Computed values

With ωB97M-V/C-PCM//B3LYP-D4, we obtain for the Si–Si bond-breaking reaction between water and SiH(GeH3)2-SiH3 (a cluster representing SiGe) under aqueous conditions (direct mechanism in pure water, no adduct, 3 extra explicit H2O) (remark: this method missed its lab check; in ωB97M-V/SMD it lies below a neighboring minimum, so is no barrier from that side) a Gibbs energy of the second transition state relative to the separated reactants (3 H transfers, 25 °C) of 145.8 kJ/mol. Calculations on Cl on O's site in amorphous In-Ga oxide (In:Ga = 3:1) (at an O site originally bonded to In at 2.15 Å, In at 2.16 Å, In at 2.17 Å, In at 2.21 Å) with hybrid DFT (HSE06) (remark: a learned potential made the glass; not checked against measurements; one site in one model) yield a reaction energy of filling the O vacancy (negative if favourable) (from ½Cl2, charge 0 when empty and +1 when filled, Fermi level at the conduction band minimum) of -1.41 eV and a reaction energy of filling the O vacancy (negative if favourable) (from ½Cl2, charge +2 when empty and +1 when filled, Fermi level at the conduction band minimum) of -1.36 eV. With ωB97M-V//ωB97X-D3(BJ), we obtain for the reaction HfH2F2(g) + e⁻ → HfH2F⁺(g) + F⁻(g) + e⁻ (remark: not checked against measurements) a thermochemical threshold energy at 0 K of 11.34 eV. Calculations on Ru(Ta) in trigonal Ta2N (No. 162) with RPBE on r²SCAN geometries (remark: not checked against measurements) yield a solution energy (against bulk Ru and bulk Ta) of 2.07 eV. Calculations on gaseous GeF2 (name: difluorogermylene) with ωB97X-D3(BJ) yield a zero-point energy of 0.101 eV. Calculations on Te on Si's site in diamond cubic Si (Fd-3m) (charge +1, spin 1/2, about Td symmetry, nucleus: Si with 4 Si at 2.36 Å, 4.26 Å from the atom with the most spin, mean of 12 alike) with DD-PBE0 on HSE06 geometries (remark: probably depends on the cell's size; sensitive to the k-mesh; rough, as it's sensitive to the k-mesh; the isotropic part lacks core polarization) yield an isotropic ²⁹Si hyperfine coupling a of -5.48 MHz and an axial ²⁹Si hyperfine coupling b (A∥ = a + 2b) of -0.07 MHz. Calculations on the gas-phase dissociative electron attachment e⁻ + TaO(OH) → Ta(OH) + O⁻ with CCSD(T)//ωB97X-D3(BJ) (remark: not checked against measurements; spin-contaminated) yield a thermochemical threshold energy at 0 K of 6.78 eV. With HSE06 on r²SCAN+rVV10 geometries, we obtain for polar orthorhombic (Pca21) HfO2 with Ca on 3.12% of the cation sites and compensating vacancies on 1.56% of the O sites ((001) film at +2% biaxial strain, one quasi-random Hf31CaO63 cell, uniform polarization reversal with the polar and spacer layers swapping roles) (remark: not checked against measurements; the path passes a structure below both polar states; may be too low, as this method's own top may lie elsewhere) a switching barrier of 12.1 meV per formula unit. With a collision-limit estimate on PBE0-D3(BJ) with Lindemann falloff, we obtain for the gas-phase reaction SiI3N(C(CH3)(NCH(CH3)2))(CH(CH3)2) → SiI2N(C(CH3)(NCH(CH3)2))(CH(CH3)2) + I (remark: not checked against measurements) a log10 of an upper bound on the rate constant in s⁻¹ (300 °C, in 100 Pa of N2) of -5.3. Calculations on wurtzite GaN with Be on 18.8% of the cation sites and compensating vacancies on 6.25% of the N sites (stress-free, one quasi-random Ga39Be9N45 cell, single domain) with DFT (PBEsol) (remark: not checked against measurements) yield an elastic constant C11 of 298 GPa, an elastic constant C12 of 114 GPa, an elastic constant C13 of 88 GPa, an elastic constant C33 of 332 GPa and an elastic constant C44 of 78 GPa. Calculations on the adsorbed product of the step O-SiH3* + H2O → O-SiH2(OH)* + H2 (earlier: SiH3(NiPr2) binds at O-H and loses NiPr2 as HNiPr2) on am-InGaZnO4 with a surface OH concentration of 6.9 per nm² (surface concentration Γ = 0.86 nm⁻²) with r²SCAN on r²SCAN+rVV10 geometries (remark: one small patch, and a learned potential made the glass; the surface is metastable, as it has a lower form; the product may have lower forms) yield a shift of the vacuum level by the adsorbate (relative to the adsorbate-free surface) of 0.19 eV. Calculations on an extra Ru atom in PSG with P:Si = 1:8 (q = +3, midgap Fermi level, mean over the most stable site in each supercell) with r²SCAN+rVV10 on r²SCAN geometries (remark: not checked against measurements; the glass is a bond-switching model) yield a solution energy (against bulk Ru) of 8.69 eV and a solution energy (against a free Ru atom) of 2.02 eV. With DFT (r2SCAN), we obtain for cubic Ir (No. 225) (constant hydrostatic P = 8 GPa, tension ∥ [111], other σij relaxed, σ and ε referenced to the state under P alone) a lowest phonon frequency (over a small supercell's wavevectors without the translations, negative if imaginary, at 5% tensile strain) of 2.30 THz and a lowest phonon frequency (over a small supercell's wavevectors without the translations, negative if imaginary, at 7.5% tensile strain) of 0.72 THz. Calculations on the reaction Co* + 2 Cl* + HNMe2(g) → Co vacancy + CoCl(NMe2)(g) + HCl(g) at a top Co atom (originally bonded to 5 Cl) on (10-14) surface of CoCl2 (surface unit cell of 1.49 nm²) with HSE06-D3(BJ)//r²SCAN+rVV10 (remark: r2SCAN+rVV10 missed its lab check on which materials etch) yield an overall reaction energy per atom removed of 4.03 eV. With DFT (r2SCAN), we obtain for tetragonal (P42/nmc) Hf0.5Zr0.5O2 with Ge on 6.25% of the cation sites (clamped to the polar phase's (111) plane at 0% biaxial strain, in its own lowest orientation, one quasi-random Hf15Zr15Ge2O64 cell) (remark: the same calculation in r2SCAN+rVV10 missed its lab check; the tetragonal cell has distorted in this method) an energy relative to the polar Pca21 film of 6.4 meV per formula unit. With harmonic transition-state theory on optB88-vdW//rev-vdW-DF2, we obtain for the reaction Ti(N(CH3)2)(NH2)(Cp)* → Ti(HN(CH3)2)Cp(NH)* on N/Ti-terminated TiN(100) (remark: the same calculation in rev-vdW-DF2 missed its lab check on barriers; further bonds break past the saddle) a log10 of the forward rate constant in s⁻¹ (200 °C) of -4.4, a log10 of the forward rate constant in s⁻¹ (300 °C) of -1.3, a log10 of the forward rate constant in s⁻¹ (400 °C) of 0.9 and a log10 of the backward rate constant in s⁻¹ (300 °C) of 8.2.